Relaxed structures from a DFT study of Be on Zn's site in MgZnSe2 (P-4m2)

They can include metastable forms and reference structures, such as a clean host or a free molecule. Learned potentials proposed many of the starting structures, and made any amorphous part.

A periodic cell (BeMg12Se24Zn11), relaxed in r2SCAN+rVV10:
48
Lattice="-4.0806 -8.1612 -5.8158 4.0806 -8.1612 5.8158 -8.1612 4.0806 5.8158" pbc="T T T"
Zn -2.049 -10.157 -2.914
Zn -6.055 -6.11 -2.904
Be -2.044 -6.121 -2.902
Se -2.047 -8.019 -1.626
Se -2.046 -4.222 -1.62
Se -2.02 -12.217 -1.516
Se -6.124 -8.165 -1.534
Se -6.136 -4.067 -1.511
Mg 0.019 -12.259 0.035
Mg -4.073 -12.236 -0.004
Mg -4.058 -8.138 -0.041
Mg -0.035 -8.141 -0.031
Mg -12.22 -4.057 0.03
Mg -8.181 -4.051 0.032
Mg -4.059 -4.099 -0.033
Mg -0.03 -4.102 -0.033
Se -4.068 -10.177 1.501
Se 0 -10.181 1.517
Se -8.165 -6.118 1.522
Se -4.082 -6.123 1.521
Se -0.003 -6.122 1.533
Se -4.122 -2.06 1.51
Se -0.019 -2.056 1.509
Se 0.148 -14.28 1.614
Se -8.319 -2.04 1.618
Zn -6.108 -10.194 2.898
Zn -2.04 -10.193 2.909
Zn -6.122 -6.126 2.909
Zn -2.048 -6.127 2.918
Zn 2.042 -6.121 2.921
Zn -6.185 -2.051 2.898
Zn -2.068 -2.044 2.892
Se -6.115 -12.235 4.287
Se -6.119 -8.163 4.297
Se -2.057 -8.165 4.319
Se 2.059 -8.182 4.304
Se -6.132 -4.085 4.293
Se -2.046 -4.078 4.295
Se -6.127 -0.005 4.284
Mg 0.007 -8.163 5.819
Mg -4.089 -4.082 5.82
Mg -4.085 0.001 5.812
Mg -4.102 -8.187 5.855
Se -4.063 -6.124 7.348
Se 0.049 -6.115 7.342
Se -4.081 -2.038 7.343
Zn -6.113 -6.166 8.724
Zn -2.008 -6.119 8.724

A periodic cell (BeMg12Se24Zn11, charge +2), relaxed in r2SCAN+rVV10:
48
Lattice="-4.0806 -8.1612 -5.8158 4.0806 -8.1612 5.8158 -8.1612 4.0806 5.8158" pbc="T T T"
Zn -2.012 -10.17 -2.857
Zn -6.637 -6.093 -2.567
Be -2.033 -6.123 -2.491
Se -1.987 -12.229 -1.477
Se -6.132 -8.163 -1.525
Se -2.028 -8.067 -1.495
Se -2.025 -4.176 -1.49
Se -6.147 -4.028 -1.481
Mg -8.284 -4.12 -0.072
Mg -4.077 -12.194 -0.039
Mg -8.184 -8.148 0.047
Mg -4.083 -8.122 0.019
Mg -4.073 -4.138 0.023
Mg -0.019 -8.137 0.098
Mg 0.002 -4.128 0.087
Se 0.843 -14.289 1.374
Se -8.981 -2.013 1.372
Se -4.08 -10.184 1.488
Se -8.189 -6.069 1.513
Se -4.051 -2.059 1.504
Se 0.001 -10.213 1.59
Se -4.048 -6.12 1.555
Se 0.021 -6.13 1.632
Se 0.038 -2.042 1.569
Zn -6.144 -10.203 2.804
Zn -6.117 -6.08 2.814
Zn -2.086 -10.166 2.878
Zn -2.011 -2.068 2.898
Zn 2.045 -10.239 2.953
Zn -2.035 -6.135 2.969
Zn -5.658 -2.05 3.255
Se -6.111 -12.296 4.111
Se -6.153 -8.129 4.124
Se -2.056 -8.198 4.34
Se 2.104 -8.185 4.34
Se -6.182 -4.105 4.298
Se -2.067 -4.073 4.307
Se -6.15 0.025 4.285
Mg -4.194 -8.077 5.681
Mg -8.029 3.959 5.744
Mg 0.027 -8.189 5.789
Mg -8.055 -8.049 5.764
Mg -4.109 -4.117 5.83
Se -4.141 -6.174 7.323
Se -0.008 -6.12 7.26
Se -4.124 -2.057 7.31
Zn -2.07 -6.172 8.589
Zn -6.078 -2.042 8.782

A periodic cell (BeMg24Se48Zn23), relaxed in r2SCAN+rVV10:
96
Lattice="0 8.1612 11.6317 8.1612 -12.2419 0 8.1612 12.2419 0" pbc="T T T"
Mg 8.185 -8.186 0.031
Mg 0.022 0.032 0.026
Mg 4.057 0.027 0.024
Mg 12.248 0.005 0
Mg 4.055 4.057 0.03
Mg 8.156 4.081 0.005
Mg 12.246 4.085 0.005
Mg 8.16 8.164 -0.001
Se 8.16 -6.122 1.525
Se 4.082 -2.034 1.523
Se 8.16 -2.04 1.525
Se 12.239 -2.042 1.524
Se 8.128 2.04 1.534
Se 12.273 2.044 1.534
Se 4.082 6.12 1.526
Se 8.164 6.126 1.53
Se 12.242 6.13 1.53
Se 8.158 10.209 1.521
Se 8.308 -10.2 1.615
Se 3.933 2.04 1.611
Zn 10.203 -6.182 2.908
Zn 6.122 -6.118 2.908
Zn 10.2 -2.06 2.911
Zn 6.12 -2.04 2.906
Be 2.042 2.041 2.91
Zn 6.057 2.041 2.906
Zn 10.201 2.042 2.902
Zn 14.345 2.042 2.91
Zn 6.122 6.122 2.909
Zn 10.203 6.144 2.917
Zn 6.119 10.202 2.905
Zn 10.198 10.263 2.901
Se 2.038 0.149 4.2
Se 2.04 3.933 4.205
Se 6.119 -4.078 4.289
Se 10.202 -4.122 4.283
Se 6.112 -0.001 4.288
Se 10.199 -0.009 4.285
Se 14.287 -0.002 4.29
Se 6.114 4.084 4.292
Se 10.2 4.092 4.291
Se 14.288 4.084 4.292
Se 6.121 8.164 4.29
Se 10.2 8.21 4.286
Mg 8.162 -4.083 5.812
Mg 4.049 0.025 5.785
Mg 8.155 0.002 5.813
Mg 12.242 0.002 5.813
Mg 0.027 4.058 5.792
Mg 4.052 4.054 5.79
Mg 8.155 4.085 5.82
Mg 12.244 4.087 5.821
Mg 4.078 8.158 5.814
Mg 8.16 8.174 5.817
Mg 12.24 8.175 5.817
Mg 8.187 12.267 5.786
Se 8.172 -6.134 7.323
Se 8.163 -2.042 7.337
Se 8.16 2.04 7.343
Se 12.241 2.04 7.342
Se 4.071 6.104 7.321
Se 8.158 6.134 7.346
Se 12.246 6.136 7.347
Se 4.079 10.201 7.337
Se 8.17 10.225 7.329
Se 12.234 10.227 7.328
Se 4.084 2.035 7.353
Se 8.157 14.278 7.353
Zn 6.119 -2.033 8.716
Zn 10.201 -2.04 8.721
Zn 6.126 2.033 8.734
Zn 10.201 2.041 8.723
Zn 2.041 6.116 8.717
Zn 6.109 6.124 8.721
Zn 10.202 6.125 8.726
Zn 14.295 6.126 8.722
Zn 6.123 10.208 8.715
Zn 10.203 10.21 8.72
Zn 6.114 14.274 8.733
Zn 10.202 14.281 8.728
Se 6.138 -0.01 10.126
Se 10.201 0.001 10.101
Se 2.038 4.081 10.106
Se 6.119 4.083 10.105
Se 10.2 4.082 10.104
Se 14.283 4.082 10.103
Se 2.039 8.157 10.095
Se 6.103 8.173 10.111
Se 10.203 8.171 10.105
Se 14.302 8.174 10.112
Se 6.103 12.23 10.126
Se 10.202 12.242 10.114
Mg 4.078 4.086 11.63
Mg 8.16 4.081 11.63
Mg 12.24 4.08 11.628
Mg 8.156 8.164 11.629

A periodic cell (BeMg12Se24Zn11, charge +2), relaxed in HSE06 with forces of up to 0.17 eV/Å left:
48
Lattice="-4.0806 -8.1612 -5.8158 4.0806 -8.1612 5.8158 -8.1612 4.0806 5.8158" pbc="T T T"
Zn -2.012 -10.171 -2.859
Zn -6.652 -6.095 -2.543
Be -2.034 -6.125 -2.497
Se -1.98 -12.231 -1.474
Se -6.129 -8.177 -1.511
Se -2.024 -8.057 -1.502
Se -2.021 -4.189 -1.498
Se -6.15 -4.019 -1.463
Mg -8.294 -4.123 -0.07
Mg -4.07 -12.193 -0.042
Mg -8.185 -8.146 0.044
Mg -4.075 -8.117 0.016
Mg -4.066 -4.144 0.019
Mg -0.021 -8.134 0.095
Mg -0.002 -4.128 0.085
Se 0.863 -14.288 1.361
Se -9.006 -2.015 1.361
Se -4.08 -10.18 1.477
Se -8.191 -6.07 1.505
Se -4.054 -2.061 1.488
Se 0.007 -10.211 1.579
Se -4.045 -6.12 1.552
Se 0.018 -6.13 1.622
Se 0.038 -2.043 1.561
Zn -6.144 -10.204 2.801
Zn -6.12 -6.083 2.814
Zn -2.084 -10.166 2.875
Zn -2.015 -2.072 2.892
Zn 2.044 -10.239 2.956
Zn -2.032 -6.13 2.975
Zn 2.078 -6.124 2.962
Zn -5.629 -2.049 3.281
Se -6.118 -12.289 4.123
Se -6.157 -8.136 4.134
Se -2.064 -8.199 4.348
Se 2.11 -8.184 4.346
Se -6.183 -4.114 4.31
Se -2.067 -4.068 4.319
Se -6.154 0.035 4.298
Mg -4.203 -8.077 5.683
Mg -8.027 3.956 5.746
Mg 0.029 -8.189 5.782
Mg -8.053 -8.047 5.764
Mg -4.11 -4.115 5.83
Se -4.14 -6.174 7.317
Se -0.005 -6.121 7.252
Se -4.125 -2.054 7.301
Zn -2.07 -6.168 8.594

A periodic cell (BeMg12Se24Zn11), relaxed in HSE06 with forces of up to 0.12 eV/Å left:
48
Lattice="-4.0806 -8.1612 -5.8158 4.0806 -8.1612 5.8158 -8.1612 4.0806 5.8158" pbc="T T T"
Zn -2.05 -10.157 -2.914
Zn -6.056 -6.11 -2.902
Be -2.044 -6.122 -2.902
Se -2.047 -8.02 -1.621
Se -2.046 -4.222 -1.615
Se -2.02 -12.218 -1.511
Se -6.123 -8.165 -1.529
Se -6.135 -4.066 -1.505
Mg 0.019 -12.258 0.035
Mg -4.073 -12.236 -0.004
Mg -4.059 -8.138 -0.041
Mg -0.035 -8.14 -0.03
Mg -12.219 -4.057 0.03
Mg -8.179 -4.051 0.031
Mg -4.06 -4.099 -0.033
Mg -0.03 -4.102 -0.033
Se -4.067 -10.177 1.495
Se -0.002 -10.181 1.513
Se -8.165 -6.118 1.516
Se -4.081 -6.123 1.515
Se -0.004 -6.122 1.528
Se -4.121 -2.06 1.505
Se -0.021 -2.056 1.504
Se 0.147 -14.28 1.609
Se -8.319 -2.04 1.613
Zn -6.108 -10.193 2.897
Zn -2.04 -10.192 2.911
Zn -6.122 -6.125 2.908
Zn -2.049 -6.127 2.92
Zn 2.042 -6.121 2.92
Zn -6.184 -2.05 2.897
Zn -2.068 -2.044 2.894
Se -6.114 -12.234 4.291
Se -6.119 -8.162 4.302
Se -2.056 -8.165 4.324
Se 2.059 -8.182 4.309
Se -6.131 -4.084 4.298
Se -2.045 -4.078 4.3
Se -6.126 -0.004 4.289
Mg 0.007 -8.163 5.82
Mg -4.087 -4.082 5.82
Mg -4.084 0 5.811
Mg -4.1 -8.187 5.854
Se -4.064 -6.124 7.342
Se 0.05 -6.115 7.336
Se -4.082 -2.038 7.337
Zn -6.114 -6.167 8.724
Zn -2.008 -6.119 8.722

A periodic cell (BeMg12Se24Zn11, charge +2), relaxed in DD-RSH-CAM with forces of up to 0.28 eV/Å left:
48
Lattice="-4.0806 -8.1612 -5.8158 4.0806 -8.1612 5.8158 -8.1612 4.0806 5.8158" pbc="T T T"
Zn -2.012 -10.171 -2.858
Zn -6.638 -6.092 -2.548
Be -2.034 -6.125 -2.489
Se -1.978 -12.232 -1.455
Se -6.13 -8.18 -1.496
Se -2.024 -8.052 -1.496
Se -2.021 -4.194 -1.492
Se -6.152 -4.013 -1.442
Mg -8.296 -4.117 -0.066
Mg -4.071 -12.194 -0.042
Mg -8.185 -8.147 0.046
Mg -4.074 -8.116 0.012
Mg -4.064 -4.144 0.016
Mg -0.022 -8.133 0.091
Mg -0.003 -4.129 0.081
Se 0.873 -14.288 1.358
Se -9.018 -2.014 1.358
Se -4.078 -10.178 1.46
Se -8.192 -6.069 1.488
Se -4.044 -6.121 1.536
Se -4.06 -2.063 1.473
Se 0.04 -2.046 1.543
Se 0.006 -10.209 1.562
Se 0.016 -6.13 1.606
Zn -6.144 -10.205 2.798
Zn -6.121 -6.081 2.813
Zn -2.083 -10.166 2.876
Zn -2.015 -2.071 2.888
Zn 2.042 -10.239 2.957
Zn -2.033 -6.132 2.977
Zn 2.077 -6.125 2.963
Zn -5.642 -2.048 3.273
Se -6.116 -12.291 4.134
Se -6.157 -8.135 4.145
Se -6.183 -4.116 4.327
Se -2.068 -4.067 4.333
Se -6.152 0.04 4.314
Se -2.067 -8.202 4.367
Se 2.113 -8.183 4.365
Mg -4.206 -8.08 5.686
Mg -8.023 3.959 5.749
Mg 0.029 -8.189 5.783
Mg -8.05 -8.05 5.768
Mg -4.11 -4.118 5.83
Se 0.005 -6.121 7.238
Se -4.144 -6.175 7.302
Se -4.126 -2.056 7.285
Zn -2.069 -6.17 8.588

A periodic cell (BeMg12Se24Zn11), relaxed in DD-RSH-CAM:
48
Lattice="-4.0806 -8.1612 -5.8158 4.0806 -8.1612 5.8158 -8.1612 4.0806 5.8158" pbc="T T T"
Zn -2.053 -10.155 -2.914
Zn -6.056 -6.108 -2.898
Be -2.042 -6.121 -2.907
Se -2.046 -8.004 -1.626
Se -2.047 -4.238 -1.621
Se -2.016 -12.217 -1.496
Se -6.124 -8.165 -1.516
Se -6.139 -4.064 -1.488
Mg 0.024 -12.261 0.041
Mg -4.071 -12.235 -0.004
Mg -4.054 -8.134 -0.047
Mg -0.038 -8.136 -0.035
Mg -12.213 -4.054 0.037
Mg -4.056 -4.104 -0.038
Mg -0.032 -4.108 -0.04
Mg -8.184 -4.049 0.037
Se -4.065 -10.174 1.479
Se -0.002 -10.178 1.497
Se -8.168 -6.118 1.505
Se -4.08 -6.123 1.503
Se -0.006 -6.122 1.517
Se -4.121 -2.064 1.489
Se -0.023 -2.061 1.487
Se 0.159 -14.278 1.616
Se -8.329 -2.041 1.616
Zn -6.108 -10.192 2.893
Zn -2.039 -10.192 2.91
Zn -6.123 -6.124 2.906
Zn -2.05 -6.13 2.923
Zn 2.041 -6.121 2.922
Zn -6.185 -2.049 2.897
Zn -2.069 -2.046 2.895
Se -6.114 -12.233 4.303
Se -6.12 -8.162 4.312
Se -2.06 -8.169 4.343
Se 2.064 -8.184 4.326
Se -6.132 -4.083 4.309
Se -2.044 -4.08 4.314
Se -6.125 -0.004 4.299
Mg 0.008 -8.164 5.82
Mg -4.09 -4.082 5.819
Mg -4.085 0.001 5.811
Mg -4.107 -8.19 5.861
Se -4.065 -6.122 7.33
Se 0.052 -6.116 7.324
Se -4.083 -2.038 7.324
Zn -6.114 -6.168 8.725
Zn -2.007 -6.117 8.721
